{"compound": "GeSc2Te4", "system": "sheet", "method": "PBEsol", "frequency of the lowest Γ-point optical mode (negative values denote imaginary frequencies) [cm-1]": 29.59}
{"compound": "Ti3InN", "space_group": "Pm-3m", "system": "+0.75% uniaxial strain along [110]", "method": "PBEsol", "frequency of the lowest Γ-point optical mode (negative values denote imaginary frequencies) [cm-1]": 154.8}
{"compound": "Sr₂OSe", "space_group": "R3̄m, rhombohedral", "method": "PBE", "frequency of the lowest Γ-point optical mode (negative values denote imaginary frequencies) [cm-1]": 91.29, "average high-frequency dielectric constant": 4.882}
{"compound": "ScInN₂", "space_group": "R3̄m, rhombohedral", "system": "(0001) in-plane biaxial strain of -1%", "method": "PBEsol", "frequency of the lowest Γ-point optical mode (negative values denote imaginary frequencies) [cm-1]": 136.8}
{"compound": "TiSiCSn", "space_group": "Pmm2, orthorhombic", "method": "PET-OMat-S (machine-learned potential)", "frequency of the lowest Γ-point optical mode (negative values denote imaginary frequencies) [cm-1]": 30.64}
{"compound": "InAlPAs", "space_group": "P3m1", "system": "-0.5% biaxial strain in the (0001) plane", "method": "PBEsol", "frequency of the lowest Γ-point optical mode (negative values denote imaginary frequencies) [cm-1]": 56.66}
{"compound": "rutile germanium(IV) oxide", "space_group": "P4₂/mnm, tetragonal", "system": "shear strain of +1.12% between the [110] and [001] directions", "method": "PET-OMat-S (machine-learned potential)", "frequency of the lowest Γ-point optical mode (negative values denote imaginary frequencies) [cm-1]": 103.7}
{"compound": "nickel disilicide", "space_group": "Fm3̄m, cubic", "system": "ε_[001] = +2.4%, uniaxial", "method": "PBE", "frequency of the lowest Γ-point optical mode (negative values denote imaginary frequencies) [cm-1]": 294.2}